Q: What does HSE06 band edges on the r²SCAN+rVV10 line-up give for a ferroelectric Pca2_1 Hf$_{0.5}$Zr$_{0.5}$O$_2$(001) film sandwiched between Ti-terminated TiN(111) electrodes under short-circuit conditions (8 cation planes thick, ordered alloy, rock-salt TiN strained to the film, abrupt single-domain model, polarization relative to cubic fluorite, Pt in place of the metal of the electrode's first plane at the top interface, polarized away from the top interface) (remark: this method missed its lab check; an electrode reconstructed; the film became distorted at an interface)?
A: The electron barrier (interface that the polarization points away from) is 3.04 eV, the electron barrier (interface that the polarization points toward) is 0.99 eV, the hole barrier (interface that the polarization points away from) is 2.70 eV and the hole barrier (interface that the polarization points toward) is 4.75 eV.

Task: estimate the RPBE//r²SCAN+rVV10 result for the etch step (*Si)3SiI + HI(g) → (*Si)2SiI2 + *SiH (HI breaking the Si-Si back bond) on H-covered Si(111) with one adatom bound to each topmost Si (computational cell spanning 1.15 nm² in the surface plane) (remark: r2SCAN+rVV10 missed its lab check on barriers).
Answer: activation barrier (from the adsorbed state) 2.33 eV, transition-state energy (relative to the separated reactants) 2.39 eV, reverse barrier 1.06 eV and overall barrier (largest rise from any state to a later one) 2.39 eV

Task: estimate the r²SCAN result for amorphous indium gallium oxide (In:Ga = 1:1 in atomic ratio) with interstitial oxygen (where the defect of charge 0 is a peroxide species, first O coordinated to Ga at 1.91 Å and In at 2.38 Å, second to In at 2.12 and 2.13 Å) (remark: a learned potential made the glass; not checked against measurements, and a related check on crystals missed; one site in one model).
Answer: transition level above valence band (0/-2) 0.93 eV

Task: estimate the rev-vdW-DF2 result for the cleavage of adsorbed SiH$_3$N(CH$_3$)$_2$ to adsorbed SiH$_2$N(CH$_3$)$_2$ plus adsorbed H on Ru/Si-terminated CsCl-type RuSi(110) precovered to 6.2 CO per nm² (0.97 nm² of surface per periodic cell) (remark: this method missed its lab check on clean surfaces' barriers; the surface itself rearranges).
Answer: energy of the transition state relative to the gas-phase reactant -0.85 eV and energy of the transition state less that on the clean surface, both relative to the gas 1.12 eV

Task: estimate the BEEF-vdW on rev-vdW-DF2 geometries result for an ordered monolayer of the thiol C11H24OS (R-SH → RS* + ½ H2, R = 11-hydroxyundecyl) on Al(111) (clean surface) (surface density 4.84 molecules per nm², 1 in each cell) (remark: this kind of calculation missed its lab check; such changes were mostly too negative; a thicker slab binds a little more weakly).
Answer: change in work function on coating -0.63 eV

Q: What does PBEsol (partly with r²SCAN force constants) + T-matrix and Boltzmann transport give for Cu$_{Hf}$ in monoclinic HfO$_2$ [P2$_1$/c, monoclinic] (charge -2, 1 unpaired electron, off-site Cu, no free-carrier scattering, 1×10²⁰ cm⁻³, direction-averaged) (remark: the same calculation in r2SCAN missed its lab check on dopants that give free carriers; the defect's scattering is probably a little low; leaves out scattering by the defect's spin or reorientation; the host's anharmonic force constants fit less well than usual)?
A: The lattice thermal conductivity at 300 K (with only the defect's force-constant change) is 9.72 W/(m K).

Q: What does PBEsol ΔSCF on r²SCAN+rVV10 geometries give for an O atom (bonded to Ru, and to As and In of the surface) of intact adsorbed RuO4 on clean In$_{0.5}$Ga$_{0.5}$As(110) (adsorption density 0.69 nm⁻²) (remark: not checked against measurements; the alloy is an ordered stand-in; a bond of the surface opens; less sure, as electrons probably drifted into a level that the hole pulls down)?
A: The core-level O 1s binding-energy shift (relative to O bonded to Ru in gaseous RuO4) is -3.39 eV.

Task: estimate the G₀W₀@r²SCAN + r²SCAN+rVV10 relaxation energies result for K$_{Mo}$ in 2H-MoSe$_2$ [P6$_3$/mmc, hexagonal] (remark: not converged with the cell's size; a charge may not be stable; not checked against measurements).
Answer: transition level above valence band (+1/0) 0.08 eV

Q: What does LAK on r²SCAN geometries give for an O atom (bonded to 2 Ga and 1 Zn at 1.82 to 2.08 Å) in amorphous InGaZnO_x (In/Ga/Zn molar ratio 1/4/1) (quenched sample no. 8, free of defects) (remark: such values missed their lab check; a learned potential made the glass; the sign means little, as η is near 1)?
A: The quadrupole coupling C_Q of ¹⁷O is -3.64 MHz.

Task: estimate the r²SCAN result for antipolar Pbca-HfO$_2$ with 12.5% of the host cations replaced by chromium and 3.12% of the oxygen sites left vacant to compensate (stress-free, Hf$_{28}$Cr$_4$O$_{62}$ SQS supercell, one configuration) (remark: not checked against measurements).
Answer: shortest edge of the pseudocubic cell 5.004 Å, middle edge of the pseudocubic cell 5.030 Å and longest edge of the pseudocubic cell 5.184 Å

Q: What does r²SCAN+rVV10 give for a shorted capacitor of polar (Pca21) ZrO2 (001) on Ti-ended TiN(111) and under Mo(110) (8 cation planes thick, rock-salt TiN and bcc Mo strained to fit the film, abrupt single-domain model, polarization counted from cubic fluorite, polarized away from the top interface, at the interface that the polarization points away from) (remark: not checked against measurements)?
A: The areal density of contacts from the film's O to the electrode's Mo is 18.8 per nm², the shortest length of contacts from the film's O to the electrode's Mo is 2.08 Å, the mean length of contacts from the film's O to the electrode's Mo is 2.19 Å, the areal density of contacts from the film's Zr to the electrode's Mo is 27.5 per nm², the shortest length of contacts from the film's Zr to the electrode's Mo is 2.92 Å and the mean length of contacts from the film's Zr to the electrode's Mo is 3.40 Å.

Q: What does optB88-vdW//rev-vdW-DF2 give for MoOCl$_4$* → MoCl$_4$* + O* on Mo(321) precovered with 7.2 CH$_3$/nm² (1.11 nm² of surface per periodic cell) (remark: the same calculation in rev-vdW-DF2 missed its lab check on clean surfaces' barriers; the layer rearranges into a higher form than its reference, and a lower one may exist; the barrier may be too high, as the path starts above the reactants' lowest state; the search may have missed a lower arrangement of the layer)?
A: The activation barrier from the adsorbed reactant is 1.50 eV.

Q: What does RPBE on r²SCAN geometries give for W$_{i}$ migration in hexagonal HfB$_2$ (hafnium boride) [P6/mmm, hexagonal] (remark: not checked against measurements; may not be converged with the cell's size; a lower path may be missing)?
A: The solution energy at the highest saddle (against bulk W) is 15.39 eV.

Q: What does r²SCAN give for CdS [P63mc] (wurtzite structure, in shear on (10-10) along [-12-10], other stresses relaxed)?
A: The stiffness of the softest long-wavelength acoustic wave (at 24.5% shear strain) is 2.2 GPa.

Task: estimate the HSE result for a Si vacancy with added 3 H near the interface of Si$_3$N$_4$ on Si(001) (in the silicon, 3.8 Å away from interface 1) (remark: one site in one model).
Answer: net spin moment (charge state +1) 0.00 μB

Task: estimate the r²SCAN result for a free-standing (110) nanofilm (thickness 1.18 nm) of orthorhombic HfSi$_2$ (hafnium silicide) [Cmcm, orthorhombic] (20-layer slab, Si-terminated on both sides, outermost Si–Si interlayer spacing 0.38 Å before relaxation).
Answer: relaxed interlayer spacing (layers 1 and 2 from the top) 0.321 Å, relaxed interlayer spacing (layers 2 and 3 from the top) 0.952 Å and relaxed interlayer spacing (layers 3 and 4 from the top) 0.383 Å

Task: estimate the binary-encounter-Bethe (BEB) theory on G0W0 levels//ωB97X-D3(BJ) result for gaseous BCl2(O2CH) (name: dichloro(formato)borane) (remark: not checked against measurements).
Answer: total electron-impact ionization cross section at 12 eV 0.00797 Å², total electron-impact ionization cross section at 15 eV 1.03 Å², total electron-impact ionization cross section at 20 eV 3.63 Å², total electron-impact ionization cross section at 30 eV 7.77 Å², total electron-impact ionization cross section at 50 eV 11.6 Å² and total electron-impact ionization cross section at 70 eV 12.6 Å²

Q: What does r²SCAN+rVV10//rev-vdW-DF2 give for the reaction O2* → 2 O* on Rh(211) precovered with 1.7 (MeCp) per nm² (1.78 nm² cell) (remark: the same calculation in rev-vdW-DF2 missed its lab check on clean surfaces' barriers; the layer has a lower arrangement that the search missed; counts from the reactant's rearranged layer; the top may be too high, as its layer is in a higher form than the reactant's; the slab's lower magnetic state isn't used)?
A: The reverse activation barrier from the separately adsorbed products is 2.80 eV.

Task: estimate the r²SCAN result for Cl$_{N}$ in AlN (aluminum nitride) (spin magnetic moments of 1 and 0 μB in charge states +1 and 0, respectively, metastable in charge state 0) (remark: such energies were too low in their lab check).
Answer: vertical photoionization energy (electron release from charge 0) 1.32 eV and vertical emission energy if radiative (hole capture at charge 0) 3.58 eV

Task: estimate the PBE0-D3(BJ)/SMD//B3LYP-D4 result for Si–H oxidation in SiH(SiH$_3$)(OH)–H (Si cluster model) by CH3CO3H(aq) (with 3 extra water molecules treated explicitly, 1 mol L⁻¹ etchant, oxidation via a multistep mechanism) (remark: this method missed its lab check; the change with temperature is unreliable).
Answer: log10 of the Eyring rate per bond in s⁻¹ (80 °C, 1 mol/L of etchant) -0.6

Task: estimate the r²SCAN+rVV10 result for Cu_4/θ-TaN(0001) with 1 ML NH occupying the next N sites (non-reacted adsorption configuration) (remark: this method missed its lab check; rests on an intact structure that is metastable against reacting with the surface; the program warned about an electronic state; the slab's magnetism may be an artefact; the flat form may be barely stable, or a saddle; an idealized termination).
Answer: energy of the heaped or upright form less the flat-lying form -1.67 eV

Q: What does HSE give for interstitial Cr in Bi3SbTe6 [R-3m] (an ordered alloy)?
A: The distance from the Cr atom to its nearest neighbour, Te (charge +2) is 2.83 Å and the distance from the Cr atom to its nearest neighbour, Te (charge +1) is 2.89 Å.

Q: What does DD-PBE0 on HSE06 geometries give for Sb$_{Ga}$ in β-Ga$_2$O$_3$ [C2/m, monoclinic] (charge +1, spin 1/2, on the Ga site with 6 O at a mean 2.00 Å, about Cs symmetry, nucleus: Ga with 4 O at 1.82 to 1.86 Å, 3.37 Å from the atom with the most spin, mean of 2 alike) (remark: this charge is never the stable one; the isotropic part lacks core polarization)?
A: The isotropic ⁶⁹Ga hyperfine coupling a is 35.9 MHz and the axial ⁶⁹Ga hyperfine coupling b (A∥ = a + 2b) is 1.90 MHz.

Q: What does r²SCAN give for a Ga atom (bonded to 5 O; 3.45 Å from the defect) at interstitial H (charge +1; as a hydroxyl; nearest metals Zn at 2.5 Å, Zn at 2.5 Å, Ga at 2.5 Å, In at 2.7 Å and In at 3.2 Å) in amorphous InGaZnO_x (In/Ga/Zn molar ratio 2/1/2) (remark: such values missed their lab check; a learned potential made the glass; the sign means little, as η is near 1)?
A: The quadrupole coupling C_Q of ⁷¹Ga is -8.7 MHz and the field-gradient asymmetry η is 0.94.